DFT results

Formula, Space group, Case, Theory, Remark, Result
zinc-blende GaAs, F-43m, "Bi on Ga's site, net spin 0 μB at charge +2 and 1 μB at charge +1", r2SCAN, such energies were too low in their lab check, "photon energy of vertical emission on electron capture at charge +2, if radiative 0.77 eV; vertical optical transition energy for hole ionization at q = +2 0.19 eV"
HfZrO₄, Pc, "defect pair of Sc on the Hf site and a H interstitial, total spin moment of 1 μB in the -1 charge state and 0 μB in the -2 charge state", r2SCAN, one charge is never the lowest (negative U); the host also self-traps holes; such energies were too low in their lab check, "vertical PL energy, valence band hole captured by the defect at q = -2 0.29 eV"
alpha-Al₂O₃, R-3c, "Re on the Al site, total spin moment of 1 μB in the +3 charge state and 2 μB in the +2 charge state", HISS, such values missed their lab check, "photon energy of vertical emission on electron capture at charge +3, if radiative 6.71 eV; Franck-Condon photoionization energy for electron release from charge +2 9.21 eV; vertical PL energy, valence band hole captured by the defect at q = +2 0.24 eV; vertical optical transition energy for hole ionization at q = +3 2.73 eV"
alpha-quartz SiO₂, P3₂21, "F interstitial, M_tot = 0 μ_B at q = +1, M_tot = 1 μ_B at q = 0, metastable state at q = +1", DD-r²SCAN, the same atoms are lower as another defect; such values missed their lab check, "photon energy of vertical emission on electron capture at charge +1, if radiative 2.47 eV; vertical optical transition energy for hole ionization at q = +1 8.11 eV"
monoclinic HfO₂, -, "defect pair of C on the O site and Si on the Hf site, O site, CN = 4 (Hf), d_avg = 2.20 Å, M = 1 μB (q = -1), 0 μB (q = -2)", DD-r²SCAN, one charge is never the lowest (negative U); the host also self-traps holes; such values missed their lab check, "vertical PL energy, valence band hole captured by the defect at q = -2 2.83 eV; vertical optical transition energy for hole ionization at q = -1 5.05 eV"
hexagonal La₂O₃, P-3m1, "Ge on the La site, M_tot = 1 μ_B at q = 0, M_tot = 0 μ_B at q = -1, metastable state at q = 0", HSE06, one charge is never the lowest (negative U); the host also self-traps holes; such energies were too low in their lab check, "vertical PL energy, valence band hole captured by the defect at q = -1 1.14 eV; vertical optical transition energy for hole ionization at q = 0 3.71 eV"
zinc-blende InP, F-43m, "W on the In site, total spin moment of 2 μB in the +1 charge state and 1 μB in the 0 charge state", HSE06, such energies were too low in their lab check, "photon energy of vertical emission on electron capture at charge +1, if radiative 0.06 eV; Franck-Condon photoionization energy for electron release from charge 0 0.25 eV; vertical PL energy, valence band hole captured by the defect at q = 0 1.10 eV; vertical optical transition energy for hole ionization at q = +1 1.29 eV"
CaF₂, Fm-3m, "Ca-site vacancy, total spin moment of 0 μB in the 0 charge state and 1 μB in the -1 charge state", HSE06, a lower electronic state was found; such energies were too low in their lab check, "photon energy of vertical emission on electron capture at charge 0, if radiative 2.42 eV; vertical optical transition energy for hole ionization at q = 0 7.03 eV"
4H-SiC, -, "defect pair of a Si-on-C antisite defect and an O interstitial, h configuration on the C sublattice, M(q = -1) = 1 μ_B, M(q = -2) = 0 μ_B", HISS, one charge is never the lowest (negative U); such values missed their lab check, "photon energy of vertical emission on electron capture at charge -1, if radiative 0.16 eV; Franck-Condon photoionization energy for electron release from charge -2 1.92 eV; vertical PL energy, valence band hole captured by the defect at q = -2 1.76 eV; vertical optical transition energy for hole ionization at q = -1 3.52 eV"
2H-AlN, -, "defect pair of S on the N site and an Al-site vacancy, M_tot = 2 μ_B at q = 0, M_tot = 1 μ_B at q = -1, metastable state at q = -1", DD-r²SCAN, such values missed their lab check, "photon energy of vertical emission on electron capture at charge 0, if radiative 3.18 eV; Franck-Condon photoionization energy for electron release from charge -1 4.86 eV; vertical PL energy, valence band hole captured by the defect at q = -1 1.79 eV; vertical optical transition energy for hole ionization at q = 0 3.47 eV"
rutile TiO₂, -, "Tc on the Ti site, total spin moment of 0 μB in the +3 charge state and 1 μB in the +2 charge state", HSE06, depends on the cell's size; the host also self-traps holes; such energies were too low in their lab check, "vertical PL energy, valence band hole captured by the defect at q = +2 0.15 eV; vertical optical transition energy for hole ionization at q = +3 1.97 eV"
β-Ga2O3, C2/m, "Hf on Ga's site next to a vacancy of O, on the Ga site with 6 O neighbours at a mean 2.00 Å and the O site with 4 Ga neighbours at a mean 2.01 Å, net spin 1 μB at charge +2 and 0 μB at charge +1, in a metastable form at charge +2 and +1", HISS, one charge is never the lowest (negative U); the pair isn't bound at some charges; such values missed their lab check, "photon energy of vertical emission on electron capture at charge +2, if radiative 1.04 eV; Franck-Condon photoionization energy for electron release from charge +1 3.75 eV"
zircon (ZrSiO₄), -, "F on the O site, M_tot = 1 μ_B at q = 0, M_tot = 0 μ_B at q = -1, metastable state at q = 0", DD-r²SCAN, one charge is never the lowest (negative U); such values missed their lab check, "photon energy of vertical emission on electron capture at charge 0, if radiative 0.34 eV; Franck-Condon photoionization energy for electron release from charge -1 4.07 eV; vertical PL energy, valence band hole captured by the defect at q = -1 3.61 eV; vertical optical transition energy for hole ionization at q = 0 7.34 eV"
cubic Y₂O₃, Ia-3, "Bi on the Y site, Y site, CN = 6 (O), d_avg = 2.28 Å, M = 0 μB (q = +2), 1 μB (q = +1)", DD-r²SCAN, one charge is never the lowest (negative U); the host also self-traps holes; such values missed their lab check, "vertical PL energy, valence band hole captured by the defect at q = +1 1.29 eV; vertical optical transition energy for hole ionization at q = +2 4.17 eV"
InGaZnO4, P2/m, "Li on Zn's site next to Li on Zn's site, with its cations ordered, net spin 1 μB at charge +1 and 0 μB at charge 0", HISS, such values missed their lab check, "photon energy of vertical emission on electron capture at charge +1, if radiative 1.59 eV; vertical optical transition energy for hole ionization at q = +1 2.46 eV"
β-Si₃N₄, -, "defect pair of Al on the Si site and a Si-on-N antisite defect, N site type: 3 × Si at mean 1.73 Å, spin polarization 1 μB at q = +3 and 0 μB at q = +2, metastable minimum used for q = +3", HISS, it has rearranged away from the named sites; one charge is never the lowest (negative U); such values missed their lab check, "photon energy of vertical emission on electron capture at charge +3, if radiative 5.19 eV; vertical optical transition energy for hole ionization at q = +3 1.44 eV"
wurtzite GaN, -, "defect pair of Li on the Ga site and Zn on the Ga site, total spin moment of 2 μB in the -1 charge state and 1 μB in the -2 charge state", HSE06, the pair isn't bound at some charges; such energies were too low in their lab check, "photon energy of vertical emission on electron capture at charge -1, if radiative 1.43 eV; vertical optical transition energy for hole ionization at q = -1 1.78 eV"
diamond cubic Si, Fd-3m, "S on Si's site next to Zn on Si's site, net spin 1 μB at charge +1 and 0 μB at charge 0", DD-r²SCAN, such values missed their lab check, "photon energy of vertical emission on electron capture at charge +1, if radiative 1.00 eV; vertical optical transition energy for hole ionization at q = +1 0.15 eV"
bixbyite In₂O₃, -, "N on the O site, total spin moment of 1 μB in the +2 charge state and 0 μB in the +1 charge state", HSE06, one charge is never the lowest (negative U); the host also self-traps holes; such energies were too low in their lab check, "vertical PL energy, valence band hole captured by the defect at q = +1 0.33 eV"
3C-GaP, -, "Sn on the P site, total spin moment of 2 μB in the +1 charge state and 1 μB in the 0 charge state", DD-r²SCAN, the spin is unsure; such values missed their lab check, "photon energy of vertical emission on electron capture at charge +1, if radiative 1.86 eV; Franck-Condon photoionization energy for electron release from charge 0 2.25 eV; vertical PL energy, valence band hole captured by the defect at q = 0 0.11 eV; vertical optical transition energy for hole ionization at q = +1 0.49 eV"